crystal & space group & system & functional & result & experimental value \\
\hline
Hf$_2$InC (hafnium indium carbide) & R-3m & - & r2SCAN meta-GGA & compression modulus 137 GPa & - \\
Ru$_2$TiLa$_6$N$_9$ & Immm & - & r2SCAN meta-GGA & maximum atomic magnetic moment μ$_{max}$ 0.86 Bohr magnetons; μ$_{0M}$ 0.00 T; abs((N_↑ − N_↓)/(N_↑ + N_↓)) at E$_F$ 0.00 %; lowest energy among non-FM spin configurations, referenced to FM -63 meV per magnetic atom & - \\
ScGeSbTe$_4$ & Pnma & - & r2SCAN meta-GGA & computed VBM–CBM gap 0.46 eV & - \\
SnRbCs$_3$O$_4$ & P2$_1$/c & - & HSE06 hybrid DFT & computed E$_g$ (direct) 3.93 eV; computed SOC-corrected band gap 3.93 eV & - \\
CuAl3SiAs4Te & P1 & temperature: 300 & Boltzmann equation in PET-MAD, on a structure that the potential relaxed and DFT didn't & wave-like tunneling fraction of κ$_L$ at 300 K from the Boltzmann transport equation with a machine learning potential 0.49 %; MLIP-BTE ratio of four-phonon to total scattering for heat-conducting modes at T = 300 K 7.5 %; mean free path above which phonons carry half of the heat at 300 K (Boltzmann transport, machine-learned potential) 244.5 nm; lattice thermal conductivity κ$_a$ at 300 K (Boltzmann transport, ML potential) 14.55 W/m·K; κ$_{lat}$ along the b axis at 300 K from the phonon Boltzmann equation with a machine-learned potential 15.24 W/m·K; MLIP-based BTE lattice thermal conductivity along c at 300 K 14.29 W/m·K & - \\
Y2Ir2O7 & Fd-3m & - & r2SCAN meta-GGA & heat of formation -2.30 eV per atom & - \\
Nb$_2$Zr$_3$Ge$_3$ & P6$_3$/mcm & - & r2SCAN meta-GGA & net spin moment 0.00 μ_B/atom & - \\
Mo$_4$Nb$_3$Sr$_3$S$_{14}$F$_3$ & P1 & - & r2SCAN meta-GGA & heat of formation -1.78 eV per atom & - \\
Sn$_3$Ca$_2$BaTe$_3$O$_{18}$ & P312 & temperature: 300 & Boltzmann equation in r²SCAN & mean κ$_{lat}$ at T = 300 K obtained by solving the phonon Boltzmann equation with r2SCAN force constants 5.78 W/m·K; lattice thermal conductivity along the least conductive direction at 300 K (r2SCAN) 2.60 W/m·K; maximum-to-minimum directional phonon thermal conductivity ratio at 300 K from the r²SCAN functional 2.8; mean relative phonon linewidth at 300 K (r2SCAN) 1.0 %; r2SCAN BTE coherent share of κ$_{lat}$ at 300 K 4.70 % & - \\
AgPdLi$_2$(3 3 1) & Fm-3m & - & r2SCAN meta-GGA & workfunction 3.49 eV & - \\
ordered Cs$_{0.75}$K$_{0.25}$Se & Immm & - & r²SCAN+rVV10 & net spin moment 0.00 μ_B/atom & - \\
WIrSrKO$_6$ & F-43m & - & DFT (PBEsol) & ε$_{inf}$ 8.99; lowest optical phonon frequency at Γ 36 1/cm; highest zone-centre phonon wavenumber with the longitudinal-optical (LO) correction 862 1/cm; largest principal component of the Born dynamical charge on tungsten 10.97 e; maximum refractive index n over all polarization directions 3.00 & - \\
Hg$_2$TeI$_2$ & P2$_1$2$_1$2$_1$ & - & HSE06 hybrid DFT & computed VBM–CBM gap 2.31 eV & - \\
chalcopyrite SnMgSb$_2$ & - & - & r2SCAN meta-GGA & ρ 4.62 g cm⁻³; E$_{compound}$ − E$_{competing}$ phases 6 meV per atom; cohesion energy 2.73 eV per atom & - \\
Ga$_4$WTa$_4$Hf & P4/m & spin-orbit: if heavy & the Boltzmann equation for a metal (r²SCAN, scaled by Ziman's formula, with PBEsol's spin-orbit correction) & ρ$_{ph}$(77 K) from Ziman's formula (r2SCAN, with any SOC correction) 3.90 μΩ·cm & - \\
BaCaInSbO6 & P21 & wavelength: 266, thickness: 1200, diameter: 40, bias: 3, gap: HSE06, bands: semilocal & a photodiode's simulation (drift-diffusion, with HSE06's gap and AMSET on r²SCAN's bands) & photodiode 3 dB bandwidth 8.41 GHz; quantum efficiency at a wavelength of 266 nm 100 %; η × f$_{3dB}$ 8.41 GHz; J$_{sat}$ 1405.8 A/cm² & - \\
ScTaCN & P4/nmm & - & a learned potential, harmonic, on a structure that the potential relaxed and DFT didn't & frequency of the softest zone-centre optic mode with a machine-learning interatomic potential (negative when imaginary) 131 1/cm; ML-potential frequency of the top Gamma-point phonon excluding the LO shift 637 1/cm; lowest phonon frequency at cell-doubling wavevectors from a machine-learning potential (negative if imaginary) 67 1/cm; largest imaginary phonon frequency from a machine-learning potential (given as negative, 0 if none) 0 1/cm; upper limit of the phonon spectrum predicted by an ML potential 690 1/cm; average vibrational frequency calculated with a machine-learned force field 395 1/cm & - \\
Mo$_2$OsTe$_4$ & P-1 & - & r²SCAN+rVV10 & compression modulus 48 GPa & - \\
Be$_2$SiO$_4$ (beryllium orthosilicate) & I-4 & - & r2SCAN meta-GGA & net spin moment 0.00 μ_B/atom & - \\
ordered Li$_2$ZnGa$_{0.5}$Al$_{0.5}$ & P-4m2 & spin-orbit: if heavy & r2SCAN meta-GGA & minimum over directions of the phonon-limited resistivity ρ at 300 K (r2SCAN, with SOC correction if any) 6.92 μΩ·cm; ratio of worst-direction to best-direction resistivity in r2SCAN, after any SOC correction 1.11; ρ$_{ph}$(77 K) from Ziman's formula (r2SCAN, with any SOC correction) 0.89 μΩ·cm; relative increase in electron-phonon resistivity with temperature at 300 K in r²SCAN (spin-orbit correction included, if any) 0.390 % per K; τ$_{Drude}$ (300 K, r2SCAN, SOC-corrected where applicable) 13.6 fs; unscreened plasma frequency (r2SCAN, spin-orbit corrected where applicable) 7.09 eV & - \\
Zr$_9$Mg$_3$C$_2$N$_{10}$ & Cmmm & - & r2SCAN meta-GGA & heat of formation -1.67 eV per atom & - \\
KLaSn3Se5 & R3m & - & r2SCAN meta-GGA & ρ 5.13 g cm⁻³; E$_{compound}$ − E$_{competing}$ phases 48 meV per atom; cohesion energy 3.78 eV per atom & - \\
LaYSbS & R3m & gap: HSE06, wavelength: 193, period: 100, width: 30, height: 150 & r²SCAN, with independent particles & n$_{film}$(193 nm) 2.02; extinction coefficient k of the film at 193 nm 1.83 & - \\
BiBaO$_2$Br & Pnma & - & r²SCAN+rVV10 & heat of formation -2.17 eV per atom & - \\
Nb$_5$Si$_3$ (pentaniobium trisilicide) & I4/mcm & - & r2SCAN meta-GGA & degree of current spin polarization (negative when minority-spin dominated) 0.00 %; minimum plasma frequency over all directions 2.84 eV; ħω_p (largest principal component) 3.06 eV; ρ × λ 20.3 10⁻¹⁶ Ω m²; ρ$_{0λ}$ along the optimal transport axis 19.1 10⁻¹⁶ Ω m²; ρ × λ (worst-case axis) 23.4 10⁻¹⁶ Ω m² & - \\
stannite AZTS(1 0 3) & - & - & r²SCAN+rVV10 & surface energy σ 0.61 J m-2 & - \\
Fe$_2$V$_3$SiN & Fd-3m & nonmagnetic calculation & r2SCAN meta-GGA & heat of formation -0.63 eV per atom & - \\
CdMg$_2$As$_2$(0 1 0) & Fdd2 & - & r²SCAN+rVV10 & surface energy σ 0.63 J m-2 & - \\
Na2PdC2 & P-3m1 & - & r2SCAN meta-GGA & ρ 3.27 g cm⁻³; E$_{compound}$ − E$_{competing}$ phases 23 meV per atom; cohesion energy 4.33 eV per atom & - \\
Sc$_3$Cu$_5$Se$_7$ & P3 & - & r²SCAN+rVV10 & compression modulus 78 GPa & - \\
clinopyroxene MnCaSi$_2$O$_6$ & - & - & HSE06, on the structure from r²SCAN+U, of the electrons alone, at long wavelengths & birefringence Δn 0.039; refractive index 1.720 & refractive index = 1.71 (johannsenite, at 589 nm, least principal value) \\
Ir$_3$Hf$_5$B & P6$_3$/mcm & - & DFT (PBEsol) & G 38 GPa; modulus of elasticity in tension 108 GPa & - \\